Computed values

Compound  System  Theory  Remark  Result
amorphous SiO2 with 4.1 OH per nm²  C atom (in C4H11O2Si; bonded to 3 H and O) of the adsorbed product of the step O-Si(nPr)(OMe)2* + H2O → O-Si(nPr)(OH)(OMe)* + MeOH (earlier: Si(nPr)(OMe)3 binds at O-H and loses OMe as MeOH), coverage 0.69 per nm²  HSE06 ΔSCF on r2SCAN+rVV10 geometries  not checked against measurements; one small patch, and a learned potential made the glass; the surface is metastable, as it has a lower form; the product may have lower forms  core-level C 1s binding-energy shift (relative to C bonded to 3 H and O in gaseous Si(nPr)(OMe)3, a mean over 3 such atoms) -0.09 eV
hydroxylated (001) surface of anatase TiO₂ with 4.7 terminal OH groups per nm²  C atom (in CHO2; bonded to H and 2 O) of the adsorbed product of the step OH* + HCOOH → O2CH* + H2O, surface coverage 0.78 nm⁻²  PBEsol ΔSCF on r2SCAN+rVV10 geometries  not checked against measurements; the real surface's full reconstruction is left out; the product may have lower forms; less sure, as electrons probably drifted into a level that the hole pulls down  C 1s binding energy shift vs. gaseous HCOOH (reference C bonded to H and 2 O) -1.20 eV
pristine W(110)  C atom (in CO; bonded to O, and to 3 W of the surface) of reacted COS (split into CO (on W) and S (on W)), surface coverage 0.88 nm⁻²  PBEsol ΔSCF on r2SCAN+rVV10 geometries  not checked against measurements; other products may be lower  C 1s BE shift (adsorbate-free surface WF added, ref. C bound to O and S in COS gas) -5.47 eV
OH/NH-terminated β-Si₃N₄(0001) with 6.0 OH nm⁻² and 6.0 NH nm⁻²  C atom (in C12H33N4Zr; bonded to 2 H, N and C; C-N 1.49 Å, C-C 1.51 Å) of reacted Zr(NEtMe)4 (turned into C12H33N4Zr (with H from the slab, on O)), surface coverage 0.67 nm⁻²  r2SCAN ΔSCF on r2SCAN+rVV10 geometries  not checked against measurements; the surface is metastable, as it has a lower form; other products may be lower  C 1s binding energy shift relative to the C bonded to 2 H, N and C in Zr(NEtMe)4 vapor 0.73 eV; initial-state part of the C 1s shift (relative to C bonded to 2 H, N and C in gaseous Zr(NEtMe)4) 1.46 eV; final-state (screening) part of the C 1s shift (relative to C bonded to 2 H, N and C in gaseous Zr(NEtMe)4) -0.73 eV
bare Si(100), with buckled dimers (p(2×2))  C atom (in C8H21N2Si; bonded to N and 3 C; C-N 1.48 Å, C-C 1.53 Å) of reacted SiH2(NHtBu)2 (split into C8H21N2Si (on Si) and H (on Si)), coverage 0.42 per nm²  r2SCAN ΔSCF on r2SCAN+rVV10 geometries  not checked against measurements; other products may be lower  core-level C 1s binding-energy shift (relative to C bonded to N and 3 C in gaseous SiH2(NHtBu)2) 0.17 eV; initial-state part of the C 1s shift (relative to C bonded to N and 3 C in gaseous SiH2(NHtBu)2) 1.39 eV; final-state (screening) part of the C 1s shift (relative to C bonded to N and 3 C in gaseous SiH2(NHtBu)2) -1.22 eV
bare, unpassivated (110) GaAs  C atom (bonded to H and 2 O) of intact adsorbed HCOOH, surface coverage 0.74 nm⁻²  HSE06 ΔSCF on r2SCAN+rVV10 geometries  not checked against measurements; less sure, as electrons probably drifted into a level that the hole pulls down  C 1s binding energy shift vs. gaseous HCOOH (reference C bonded to H and 2 O) -2.00 eV
bare, unpassivated (100) TiN  C atom (bonded to 3 H and C) of intact adsorbed Si(nPr)(OMe)3, surface coverage 0.56 nm⁻²  RPBE ΔSCF on r2SCAN+rVV10 geometries  not checked against measurements; the hole is probably overscreened in this small cell  core-level C 1s binding-energy shift (relative to C bonded to 3 H and C in gaseous Si(nPr)(OMe)3, after adding the adsorbate-free surface's work function) -1.62 eV
nitrided SiO₂/4H-SiC (polar faces)  C atom (bonded to 3 Si at 1.83 to 1.85 Å and 1 Al at 1.91 Å; bonded to the added Al; 4.0 Å into the 4H-SiC from the interface at the Si face (0001) of 4H-SiC) at Al on Si's site with added H (charge 0; 1.5 Å into the 4H-SiC from the interface at the Si face (0001) of 4H-SiC) in a stack  HSE06 ΔSCF  atoms' shifts narrowly missed their lab check; one small model of the interface  shift in the carbon 1s core-electron binding energy from its mean inside the pristine 4H-SiC -0.73 eV
pristine Pd(111)  C atom (in CO; bonded to O, and to 3 Pd of the surface) of the adsorbed product of the step CoCp(CO)2 → Co(C5H5)(CO)* + CO*, surface coverage 0.95 nm⁻²  r2SCAN ΔSCF on r2SCAN+rVV10 geometries  not checked against measurements; may be in another magnetic state; the product may have lower forms  C 1s CLS (ref. C bonded to O and Co in gaseous Co(C5H5)(CO)2, work function of the adsorbate-free surface added) -1.97 eV; initial-state part of the C 1s shift (relative to C bonded to O and Co in gaseous CoCp(CO)2, after adding the adsorbate-free surface's work function) 0.95 eV; final-state (screening) part of the C 1s shift (relative to C bonded to O and Co in gaseous CoCp(CO)2, after adding the adsorbate-free surface's work function) -2.92 eV
hydroxylated (111) surface of bixbyite-type In₂O₃ with a bridging OH coverage of 3.4 nm⁻²  C atom (in C5H7O2; bonded to H and 2 C) of reacted acetylacetone (enol) (split into C5H7O2 (on In) and H (on O)), surface coverage 0.56 nm⁻²  PBEsol ΔSCF on r2SCAN+rVV10 geometries  not checked against measurements; other products may be lower  ΔE_B(C 1s) relative to gas-phase acacH (C bonded to H and 2 C) -1.52 eV
clean c-TaN(100) with a distorted structure  C atom (bonded to H and 2 C, and to Ta of the surface; C-C 1.37 to 1.49 Å, C-surface Ta 2.78 Å; one of 2 alike) of intact adsorbed pyridine, surface coverage 0.65 nm⁻²  r2SCAN ΔSCF on r2SCAN+rVV10 geometries  not checked against measurements; the thin slab distorts; the surface is metastable, as it has a lower form; the slab is probably too thin, so it may be 0.4 eV off  core-level C 1s binding-energy shift (relative to C bonded to H and 2 C in gaseous pyridine, the lower in binding energy of 2 such, after adding the adsorbate-free surface's work function) -2.82 eV; initial-state part of the C 1s shift (relative to C bonded to H and 2 C in gaseous pyridine, the lower in binding energy of 2 such, after adding the adsorbate-free surface's work function) 0.07 eV; final-state (screening) part of the C 1s shift (relative to C bonded to H and 2 C in gaseous pyridine, the lower in binding energy of 2 such, after adding the adsorbate-free surface's work function) -2.89 eV
HfO₂(1̄11) (monoclinic, hydroxylated, 2.3 terminal OH nm⁻² + 2.3 bridging OH nm⁻²)  C atom (in C12H30N4W; bonded to N and 3 C; C-N 1.44 Å, C-C 1.53 to 1.54 Å) of reacted W(NtBu)2(NMe2)2 (turned into C12H31N4OW (with OH from the slab, on Hf and O)), surface coverage 0.57 nm⁻²  HSE06 ΔSCF on r2SCAN+rVV10 geometries  not checked against measurements; other products may be lower  core-level C 1s binding-energy shift (relative to C bonded to N and 3 C in gaseous W(NtBu)2(NMe2)2) 0.35 eV
a-Ta₂O₅ (4.7 OH/nm²)  C atom (in C7H12HfNO; bonded to H, 2 C and Hf; one of 5 alike) of the adsorbed product of the step O-Hf(C5H5)(NMe2)2* + H2O → O-Hf(C5H5)(NMe2)(OH)* + HNMe2 (earlier: HfCp(NMe2)3 binds at O-H and loses NMe2 as HNMe2), surface coverage 0.79 nm⁻²  PBEsol ΔSCF on r2SCAN+rVV10 geometries  not checked against measurements; one small patch, and a learned potential made the glass; the surface is metastable, as it has a lower form; the product may have lower forms  C 1s BE shift from gas-phase CpHf(NMe2)3 (reference atom: C bonded to H, 2 C and Hf) -0.51 eV
bare, unpassivated (100) MgO  C atom (bonded to 3 H and C; one of 6 alike) of intact adsorbed SiH2(NHtBu)2, surface coverage 0.71 nm⁻²  HSE06 ΔSCF on r2SCAN+rVV10 geometries  not checked against measurements  core-level C 1s binding-energy shift (relative to C bonded to 3 H and C in gaseous SiH2(NHtBu)2) -0.85 eV
bare GaN(10-10)  C atom (in C5HF6O2; bonded to 3 F and C; C-F 1.34 to 1.35 Å, C-C 1.56 Å) of reacted hexafluoroacetylacetone (enol) (split into C5HF6O2 (on Ga and N) and H (on N)), coverage 1.01 per nm²  PBEsol ΔSCF on r2SCAN+rVV10 geometries  not checked against measurements; other products may be lower  ΔE_B(C 1s) relative to the free Hhfac molecule's C bonded to 3 F and C (non-H neighbours at 1.32, 1.34, 1.35 and 1.54 Å) -2.20 eV
pristine Ru(0001)  C atom (bonded to N and 3 C; one of 2 alike) of intact adsorbed W(NtBu)2(NMe2)2, surface coverage 0.63 nm⁻²  RPBE ΔSCF on r2SCAN+rVV10 geometries  not checked against measurements; partly dissociated, with a bond stretched by over 18%; at best metastable, as a reacted form is lower  core-level C 1s binding-energy shift (relative to C bonded to N and 3 C in gaseous W(NtBu)2(NMe2)2, after adding the adsorbate-free surface's work function) -0.38 eV
bare Ir(111)  C atom (in C7H9; bonded to 3 H and C) of the adsorbed product of the step Ru(EtCp)2 → Ru(EtCp)* + EtCp*, coverage 0.98 per nm²  r2SCAN ΔSCF on r2SCAN+rVV10 geometries  not checked against measurements; the product may have lower forms  core-level C 1s binding-energy shift (relative to C bonded to 3 H and C in gaseous Ru(EtCp)2, after adding the adsorbate-free surface's work function) -0.29 eV; initial-state part of the C 1s shift (relative to C bonded to 3 H and C in gaseous Ru(EtCp)2, after adding the adsorbate-free surface's work function) 1.70 eV; final-state (screening) part of the C 1s shift (relative to C bonded to 3 H and C in gaseous Ru(EtCp)2, after adding the adsorbate-free surface's work function) -1.99 eV
diamond (C)  As–Mg complex (AsC–MgC), charge -1, atom: C with 3 C at 1.47 to 1.52 Å and 1 Mg at 1.82 Å, 1.8 Å from the defect  r2SCAN ΔSCF  such values missed their lab check; one k-point can split like atoms by about 0.3 eV  ΔBE(C 1s) vs. defect-free bulk -3.76 eV; C 1s BE shift due to initial-state effects, relative to the perfect lattice -3.68 eV; final-state relaxation contribution to the C 1s BE shift from the perfect-lattice value -0.08 eV
bare Ge(100), with buckled dimers (p(2×2))  C atom (in C4H10N; bonded to 3 H and C; one of 2 alike) of the adsorbed product of the step SiH2(NEt2)2 → SiH2(NEt2)* + NEt2*, coverage 0.78 per nm²  PBEsol ΔSCF on r2SCAN+rVV10 geometries  not checked against measurements; the product may have lower forms  shift in C 1s core-electron binding energy from that of C bonded to 3 H and C in gas-phase SiH2(NEt2)2 -0.60 eV
hydroxylated wz-ZnO(0001) (5.6 μ-OH nm⁻²)  C atom (bonded to 3 H and C; C-C 1.53 Å) of intact adsorbed acetylacetone (enol), surface coverage 0.92 nm⁻²  HSE06 ΔSCF on r2SCAN+rVV10 geometries  not checked against measurements; the slab has an unscreened polarization field; at best metastable, as a reacted form is lower; a bond of the surface opens  C 1s core-level shift with respect to C bound to 3 H and one C in gas-phase acetylacetone, 1.49 Å from its non-hydrogen neighbour -3.16 eV
a-Al₂O₃ (7.2 OH/nm²)  C atom (bonded to N and 3 C; C-N 1.46 Å, C-C 1.53 to 1.54 Å) of intact adsorbed Mo(NtBu)2(NMe2)2, surface coverage 0.45 nm⁻²  r2SCAN ΔSCF on r2SCAN+rVV10 geometries  not checked against measurements; one small patch, and a learned potential made the glass; the surface is metastable, as it has a lower form; at best metastable, as a reacted form is lower; a bond of the surface opens  core-level C 1s binding-energy shift (relative to C bonded to N and 3 C in gaseous Mo(NtBu)2(NMe2)2) 0.34 eV; initial-state part of the C 1s shift (relative to C bonded to N and 3 C in gaseous Mo(NtBu)2(NMe2)2) 0.90 eV; final-state (screening) part of the C 1s shift (relative to C bonded to N and 3 C in gaseous Mo(NtBu)2(NMe2)2) -0.56 eV
bare, unpassivated (110) InP  C atom (bonded to 3 H and Si; one of 3 alike) of intact adsorbed SiMe3(NMe2), surface coverage 0.68 nm⁻²  PBEsol ΔSCF on r2SCAN+rVV10 geometries  not checked against measurements  XPS chemical shift of C 1s with respect to C bonded to 3 H and one Si in gaseous (dimethylamino)trimethylsilane -0.25 eV
pristine Cu(111)  C atom (bonded to 3 H and C; 2.8 Å above the adsorbate-free surface's top heavy atom) of intact adsorbed dicobalt hexacarbonyl tert-butylacetylene, surface coverage 0.67 nm⁻²  RPBE ΔSCF on r2SCAN+rVV10 geometries  not checked against measurements; partly dissociated, with a bond stretched by over 18%  core-level C 1s binding-energy shift (relative to C bonded to 3 H and C in gaseous CCTBA, after adding the adsorbate-free surface's work function) -1.84 eV
4H-SiC  S–Si complex (SC–SiC), 4H polytype, charge 0, on the C site with 4 Si at 1.88 to 1.90 Å and the C site with 4 Si at 1.89 Å, atom: C with 4 Si at 1.84 to 1.90 Å, 3.2 Å from the defect  PBEsol ΔSCF on r2SCAN geometries  such values missed their lab check  C 1s core-level shift relative to the same site in the perfect crystal 0.28 eV; C 1s XPS chemical shift vs. the mean of all carbon sites in the defect-free crystal 0.25 eV
bare NiSi(010), in the setting Pnma, whose b is the shortest axis  C atom (bonded to 3 F, and to Si of the surface) of intact adsorbed CF3, coverage 0.89 per nm²  RPBE ΔSCF on r2SCAN+rVV10 geometries  not checked against measurements; the thin slab distorts; the surface is metastable, as it has a lower form; at best metastable, as a reacted form is lower  E_B(C 1s) + Φ(adsorbate-free surface) − E_B(C 1s of C bonded to 4 H in gas-phase CH₄) 3.70 eV
pristine Ta(110)  C atom (in C6H14NSi; bonded to 3 H and C; one of 4 alike) of reacted SiH3(NiPr2) (split into C6H14NSi (on Ta) and 3 × H (on Ta)), surface coverage 0.81 nm⁻²  PBEsol ΔSCF on r2SCAN+rVV10 geometries  not checked against measurements; other products may be lower; the hole is probably overscreened in this small cell; a charge-transfer final state, so the main line may lie higher  work-function-corrected C 1s BE shift (adsorbate-free surface Φ added) relative to C bonded to 3 H and C in gas-phase SiH₃(NiPr₂) -0.79 eV
p(2×2) asymmetric-dimer phase of clean Si₀.₅Ge₀.₅(100)  C atom (in C9H17HfN2; bonded to 3 H and N; one of 4 alike) of reacted HfCp(NMe2)3 (split into C9H17HfN2 (on Ge) and C2H6N (on Si)), surface coverage 0.82 nm⁻²  PBEsol ΔSCF on r2SCAN+rVV10 geometries  not checked against measurements; one random arrangement of the alloy; other products may be lower  carbon 1s binding energy relative to that of C bonded to 3 H and one N in cyclopentadienyl tris(dimethylamino)hafnium vapour 0.30 eV
amorphous InGaZnO4 with 6.9 OH per nm²  C atom (in C7H12NOZr; bonded to 3 H and N; one of 2 alike) of the adsorbed product of the step O-Zr(C5H5)(NMe2)2* + H2O → O-Zr(C5H5)(NMe2)(OH)* + HNMe2 (earlier: ZrCp(NMe2)3 binds at O-H and loses NMe2 as HNMe2), coverage 0.86 per nm²  r2SCAN ΔSCF on r2SCAN+rVV10 geometries  not checked against measurements; one small patch, and a learned potential made the glass; the surface is metastable, as it has a lower form; the product may have lower forms  ΔBE(C 1s) relative to C bound to 3 H and N in CpZr(NMe2)3 vapor -0.52 eV; initial-state part of the C 1s shift (relative to C bonded to 3 H and N in gaseous ZrCp(NMe2)3) 0.32 eV; C 1s CLS, final-state part, vs. C bonded to 3 H and N in ZrCp(NMe2)3(g) -0.84 eV
bare monoclinic ZrO2(-111)  C atom (bonded to 2 H, N and C; one of 4 alike) of intact adsorbed SiH2(NEt2)2, coverage 0.75 per nm²  r2SCAN ΔSCF on r2SCAN+rVV10 geometries  not checked against measurements  C 1s binding energy shift relative to the C bonded to 2 H, N and C in SiH2(NEt2)2 vapor -0.62 eV; initial-state part of the C 1s shift (relative to C bonded to 2 H, N and C in gaseous SiH2(NEt2)2) 0.40 eV; final-state (screening) part of the C 1s shift (relative to C bonded to 2 H, N and C in gaseous SiH2(NEt2)2) -1.02 eV
hydroxylated rutile SnO2(110), with 4.7 terminal OH and 4.7 bridging OH per nm²  C atom (in C2H5Zn; bonded to 2 H, C and Zn) of the adsorbed product of the step O-H* + ZnEt2 → O-ZnEt* + C2H6, coverage 0.78 per nm²  PBEsol ΔSCF on r2SCAN+rVV10 geometries  not checked against measurements; the product may have lower forms  core-level C 1s binding-energy shift relative to C bonded to 2 H, C and Zn in gaseous ZnEt2 -0.67 eV
bare, unpassivated (101̄0) AlN  C atom (bonded to H, 2 C and Ru; one of 5 alike) of adsorbed RuCp2 (with a ligand detached from its metal), surface coverage 1.08 nm⁻²  r2SCAN ΔSCF on r2SCAN+rVV10 geometries  not checked against measurements; partly dissociated, with a bond stretched by over 18%  core-level C 1s binding-energy shift (relative to C bonded to H, 2 C and Ru in gaseous RuCp2) 0.68 eV; initial-state part of the C 1s shift (relative to C bonded to H, 2 C and Ru in gaseous RuCp2) 1.91 eV; final-state (screening) part of the C 1s shift (relative to C bonded to H, 2 C and Ru in gaseous RuCp2) -1.23 eV
bare Mo(110)  C atom (bonded to 3 H and C; one of 4 alike) of intact adsorbed Zr(NEtMe)4, coverage 0.65 per nm²  PBEsol ΔSCF on r2SCAN+rVV10 geometries  not checked against measurements; a charge-transfer final state, so the main line may lie higher  core-level C 1s binding-energy shift (relative to C bonded to 3 H and C in gaseous Zr(NEtMe)4, after adding the adsorbate-free surface's work function) 0.01 eV